Computed values

PET-MAD-S 1.6 (machine-learned potential) run on Ge2Se2SnTe in Cmc2_1 finished: heat of formation = -0.2 eV atom⁻¹
GAM run on Ag4Cu in P4/nmm (remark: doubtful: it includes the strain energy of another functional's geometry) finished: heat of formation = 0.1 eV atom⁻¹
vdW-DF-C09 run on SSeV2 in Pmc2_1 (remark: doubtful: it includes the strain energy of another functional's geometry) finished: heat of formation = -0.9 eV atom⁻¹
TM run on N5OY8 in Cmmm (remark: doubtful: it includes the strain energy of another functional's geometry) finished: heat of formation = -1.7 eV atom⁻¹